DFT results

formula & symmetry & case & theory & remark & result \\
\hline
m-HfO2 & - & complex of an interstitial hydrogen atom and a strontium dopant on a hafnium site, total magnetization (μB): 1 for q = 0, 0 for q = -1 & HSE06 + one-dimensional multiphonon theory & one charge is never the lowest (negative U); the host also self-traps holes; from an extrapolated curve; near or past the s-wave limit, so it only shows fast capture; such values missed their lab check badly, and real capture can be far faster & direct multiphonon capture cross-section at 300 K (hole capture at charge -1) 2.4e-14 cm²; direct multiphonon capture cross-section at 150 K (hole capture at charge -1) 4.4e-14 cm²; direct multiphonon capture cross-section at 450 K (hole capture at charge -1) 1.6e-14 cm²; direct multiphonon capture coefficient at 300 K (hole capture at charge -1) 1.6e-07 cm³/s; activation energy of the capture cross-section near 300 K (hole capture at charge -1) -0.02 eV \\
SiMe2Cl2 adsorbed on α-cristobalite SiO2(101) with 2.4 OSiMe3 and 2.4 OH per nm² & - & coverage 0.61 per nm², intact & RPBE-D3//r2SCAN+rVV10 & not checked against measurements; one of several forms of this termination & adsorption energy (negative if bound) -0.43 eV \\
the gas-phase dissociative ionization e⁻ + InMe(AsH3) → InMe⁺ + AsH3 + 2 e⁻ & - & - & PBE0-D3(BJ)//ωB97X-D3(BJ) & not checked against measurements & thermochemical threshold energy at 0 K 7.44 eV \\
vacuum-separated Hf0.5Zr0.5O2 (112) slab containing 7 cation planes and constructed from the tetragonal structure (space group P42/nmc) & - & bare slab with cations ordered in alternating Hf and Zr planes, Miller indices for a 3.6 × 3.6 × 5.2 Å cell & LDA on r2SCAN+rVV10 geometries & not checked against measurements; the film left that phase as it relaxed, and what it became depends on the search & excess energy per surface area (mean of both faces, relative to the crystal) 1.814 J/m²; energy relative to the bulk monoclinic (P21/c) phase 677.8 meV per cation; magnitude of the difference between its faces' vacuum levels 0.01 eV \\
Cu1 Nb1 Te2 & P21/m, no. 11 & r2SCAN-optimized geometry with lattice parameters b < a < c & HSE06 + Boltzmann transport with a constant mean free path & the same calculation in r2SCAN missed its lab check; so anisotropic that a polycrystal's value can lie far from the mean & ordinary weak-field Hall coefficient at 295 K (negative if electron-like) (averaged over directions) 4.78 ×10⁻¹⁰ m³/C \\
conversion of surface-bound MoO2Br2 and BH2 into surface-bound MoO2Br and BH2Br on Mo(110) & - & - & r2SCAN+rVV10//rev-vdW-DF2 & the same calculation in rev-vdW-DF2 missed its lab check & activation barrier from the separately adsorbed reactants 1.11 eV \\
gas-phase reaction Sn(iPr)(NMe2)3 + H2O → Sn(NMe2)3(OH) + C3H8 & - & - & transition-state theory on r2SCAN-D4//PBE0-D3(BJ) & not checked against measurements; the barrier from the reactants' complex may be much higher & log10 of the rate per molecule in s⁻¹ under 100 Pa of the co-reactant (200 °C) -10.6; log10 of the rate per molecule in s⁻¹ under 100 Pa of the co-reactant (300 °C) -8.2; log10 of the rate per molecule in s⁻¹ under 100 Pa of the co-reactant (400 °C) -6.6 \\
WSi2 & I4/mmm & C11b structure, under a constant hydrostatic pressure of 8 GPa, in tension along [100], other stresses relaxed, stress and strain counted from the hydrostatic state & PBEsol & past the first instability in r2SCAN & true tensile stress (at 13.8% tensile strain) 39.5 GPa; true tensile stress (at 14.4% tensile strain) 39.6 GPa; true tensile stress (at 15% tensile strain) 39.6 GPa; true tensile stress (at 15.6% tensile strain) 38.5 GPa; true tensile stress (at 16.2% tensile strain) 37.2 GPa; true tensile stress (at 17.5% tensile strain) 33.4 GPa \\
single ruthenium atom on the (0001) face of magnesium & - & - & PBEsol & the same calculation in r2SCAN+rVV10 missed its lab check on metal adatoms; the adatom is metastable, as it's lower once it enters or rearranges the surface; functionals disagree on its spin & adsorption energy from the free atom (negative if bound) -4.184 eV \\
(0001)-oriented wurtzite Al0.67Sc0.33N between shorted (111)-oriented platinum electrodes & - & 8 cation planes thick, ordered alloy with zigzag chains of the rarer cation, fcc Pt strained to fit the film, abrupt single-domain model, with 1/3 N removed for each outermost cation at its top interface, polarized away from the top interface & TASK on r2SCAN+rVV10 geometries & the same calculation in HSE06 missed its lab check & electron barrier (interface that the polarization points away from) 2.06 eV; electron barrier (interface that the polarization points toward) 2.73 eV; hole barrier (interface that the polarization points away from) 1.95 eV; hole barrier (interface that the polarization points toward) 1.28 eV \\
β-phase Ga2O3 (C2/m) at a doping level of 3.2×10²¹ cm⁻³ (S substituting for 5.56% of the O atoms) & - & periodic array of neutral dopants, site beside 3 Ga (1 of them tetrahedral), at the undoped r2SCAN lattice, no spin-orbit coupling & r2SCAN & not checked against measurements & shift of the conduction band edge on doping (aligned at the host's cores) 0.262 eV; spectral weight kept by the conduction band edge 94 %; share of the conduction band edge on S 2.8 % \\
bixbyite In2O3 & Ia-3 & Ni on In's site, charge 0, spin 1/2, on the In site with 6 O at a mean 2.18 Å, about Ci symmetry, nucleus: In with 6 O at 2.12 to 2.24 Å, 3.79 Å from the atom with the most spin, mean of 2 alike & DD-PBE0 on HSE06 geometries & - & quadrupole coupling eQVzz/h of ¹¹⁵In -136 MHz; net spin on the atom (in its Voronoi cell) 0.001 electrons \\
β-Si3N4 & - & manganese dopant on a silicon site, charge -1, spin 2, about Cs symmetry, nucleus: N with 2 Si at 1.69 to 1.70 Å and 1 Mn at 1.85 Å, 1.85 Å from the atom with the most spin & PBEsol on HSE06 geometries & - & isotropic ¹⁴N hyperfine coupling a -3.12 MHz; axial ¹⁴N hyperfine coupling b (A∥ = a + 2b) -0.81 MHz; quadrupole coupling eQVzz/h of ¹⁴N -2.03 MHz; net spin on the atom (in its Voronoi cell) 0.041 electrons \\
the gas-phase reaction GeH2(SMe2) → GeH2 + Me2S & - & - & CCSD(T)//PBE0-D3(BJ) & not checked against measurements & bond dissociation enthalpy at 298 K 94.3 kJ/mol \\
reaction (Cp)* → CHCHCHCHCH* on Si-terminated CoSi2(111) & - & - & rev-vdW-DF2 & - & C-C distance in the transition state (breaking bond) 2.15 Å; magnitude of the transition state's imaginary frequency (rigid slab) 266 cm-1; net Bader charge on the adsorbate in the transition state -1.46 e; zero-point correction to the forward barrier -0.09 eV \\
the second intermediate in the aqueous cleavage of the V-O bond of VO(OH)2-OVO(OH)2 (a cluster model of V2O5) by HF2⁻ & - & 3 further explicit waters, etchant at 1 mol/L, a path on which the metal first binds the new group; at this point: with the bond whole and a new group other than water on the metal & B3LYP-D4/C-PCM & - & V-O distance (bond to the leaving group) 1.984 Å \\
amorphous mixed oxide of indium, gallium and zinc in the atomic proportions 2:1:1 & - & In atom (bonded to 6 O; 3.75 Å from the defect) at an O vacancy holding two H (charge +2; as one H on metal and a hydroxyl; the missing O was bonded to 3 In; nearest metals In at 1.9 Å, In at 2.1 Å, In at 2.3 Å, In at 3.1 Å and Ga at 3.3 Å) & r2SCAN & such values missed their lab check, which had only other elements; a learned potential made the glass & quadrupole coupling C_Q of ¹¹⁵In 198 MHz; field-gradient asymmetry η 0.67 \\
W segregant at the O-terminated Ir(111)/SiO2(0001) coincidence interface (SiO2 as α-quartz) & - & interfacial solute density of one atom per 0.83 nm², 13:4 surface cells in coincidence at 13.9°, SiO2 side strained by -0.4% and -0.4% & PBEsol & the same calculation in r2SCAN missed its lab check; an idealized interface, with no sites tried inside the SiO2; the partner has distorted; the fracture surfaces are metastable; the bare oxygen-rich face may have a lower form & Rice-Wang change in the work of separation per solute atom (negative if embrittling) (solute on the Ir fracture surface) 0.86 eV \\
the reaction Ni(CO)3* → Ni(CO)2* + CO* on Al/Ni-terminated NiAl(110) & - & - & r2SCAN+rVV10//rev-vdW-DF2 & this method puts whole depositions too far uphill & reaction energy (each species adsorbed separately) 0.02 eV \\
SiHI3 adsorbed on Si-terminated ZrSi2(021) (axes c < a < b) & - & - & rev-vdW-DF2 & some starts fell apart, so it may be short-lived & zero-point energy change on adsorption 0 eV; net Bader charge on the adsorbate -0.13 e; work function change on adsorption (one adsorbate per 0.92 nm²) -0.86 eV; highest harmonic wavenumber of the adsorbate 2132 cm-1 \\
bare Ru(0001) surface & - & reaction Ru(EtCp)2 → C14H17Ru* + H* (by C-H scission; Ru(EtCp)2 = bis(ethylcyclopentadienyl)ruthenium) at a full inhibitor layer of 1-hexyne (bound by BuCCH → C6H9* + ½ H2; 6.3 per nm²), 1.57 nm² surface unit cell, gas-phase pressure of 10 Pa & transition-state theory on rev-vdW-DF2//r2SCAN+rVV10 & not checked against measurements; a surface atom is drawn up, over an unknown barrier; from a constrained structure, not a true saddle; with estimated vibrations & Arrhenius activation energy of the reaction from the adsorbed state (250 °C) 5.33 eV; log10 of the rate constant of the reaction from the adsorbed state in s⁻¹ (250 °C) -38.5; log10 of the reaction probability per collision (250 °C) -52.7 \\
Heusler Ni2TaGa & - & cell and coordinates from the r²SCAN meta-GGA & PBEsol + Boltzmann transport with a constant mean free path & the same calculation in r2SCAN missed its lab check; the lattice has imaginary phonons at 295 K in one or more functionals & ordinary weak-field Hall coefficient at 295 K (negative if electron-like) 2.85 ×10⁻¹⁰ m³/C \\
corundum (Al2O3) & - & tellurium dopant on an oxygen site, charge 0, atom: O with 4 Al at 1.80 to 2.25 Å, 2.8 Å from the defect & HSE06 ΔSCF on r2SCAN geometries & such values missed their lab check & core-level O 1s binding-energy shift (relative to the perfect crystal) -0.76 eV \\
a-Ga-Zn-O (cation ratio Ga:Zn = 1:5) & - & Zn atom (bonded to 4 O at 1.94 to 2.02 Å), quenched structure 1, no defects & r2SCAN & such values missed their lab check; a learned potential made the glass & quadrupole coupling C_Q of ⁶⁷Zn -13.0 MHz; field-gradient asymmetry η 0.87 \\
CoSi grown by thermal ALD on Co/Si-terminated CoSi(100) with sequential pulses of Co(Me-AMD)2 and then SiH4 & - & doses: 10 Pa for 2 s then 100 Pa for 10 s, with 5 s purges, Me-amd: N,N'-dimethylacetamidinate & a mean-field microkinetic model on RPBE//rev-vdW-DF2 (worse than guessing on published processes) & this model missed its lab check; growth from the precursor alone may be false; the precursor already loosens a ligand as it lands; the model has no sink for the precursor's carbon, so any that stays limits growth; unlimited, CVD-like growth from an endless supply of gas, off the film's composition, with solid C favoured & net Co growth per cycle (100 °C) 3.0 atoms/nm²; net Si growth per cycle (100 °C) 5.9 atoms/nm²; net Co growth per cycle (300 °C) 66 atoms/nm²; net Si growth per cycle (300 °C) 130 atoms/nm²; net Co growth per cycle (400 °C) 180 atoms/nm²; net Si growth per cycle (400 °C) 360 atoms/nm² \\
reduced-density amorphous InGaZnO4 (ρ = 4.75 g cm⁻³) & - & O atom (bonded to 2 In, 1 Ga and 1 Zn at 1.99 to 2.30 Å), quenched structure 1, no defects & HSE06 on r2SCAN geometries & such values missed their lab check; a learned potential made the glass & quadrupole coupling C_Q of ¹⁷O 2.86 MHz \\
tetragonal GeO2 & - & fluorine hopping between interstitial positions, path: the lowest for long-range travel along one line, charge +1 & r2SCAN & not checked against measurements & migration barrier 1.63 eV \\
bare GaN(10-10) & - & surface Ga atom (bonded to 3 N, and to S of the adsorbate; 0.1 Å above the adsorbate-free surface's top heavy atom) beside reacted EtSH (split into C2H5S (on Ga) and H (on N)), coverage 1.01 per nm² & HSE06 ΔSCF on r2SCAN+rVV10 geometries & its lab check passed, but had no case like this; other products may be lower & core-level Ga 2p3/2 binding-energy shift (relative to the substrate's own line) 0.31 eV \\
gas-phase dissociative ionization e⁻ + RhCp(CO)(NCMe) → RhCp(NCMe) + CO⁺ + 2 e⁻ & - & NCMe: acetonitrile & ωB97M-V//ωB97X-D3(BJ) & not checked against measurements & thermochemical threshold energy at 0 K 16.18 eV \\
Na single atom on defective free-standing 1H-MoS2 monolayer with one missing Mo atom & - & adsorbed state, relaxed & r2SCAN+rVV10 & - & Bader charge of Na 0.90 e; Hirshfeld moment of Na 0.00 μB; net spin moment 1 μB; shortest Na-S distance 2.69 Å \\
the reaction CF2C(O)O* → CFC(O)O* + F* on Ir(111) & - & - & r2SCAN+rVV10//rev-vdW-DF2 & not checked against measurements & reaction energy (each species adsorbed separately) 0.06 eV \\
O1 Zn1 & - & complex of a zinc vacancy and a silicon dopant on a zinc site, charge +1, spin 1/2, about C1 symmetry, nucleus: Zn with 4 O at 1.97 to 1.98 Å, 3.56 Å from the atom with the most spin & DD-PBE0 on HSE06 geometries & the sign means little, as η is near 1 & quadrupole coupling eQVzz/h of ⁶⁷Zn -1.60 MHz \\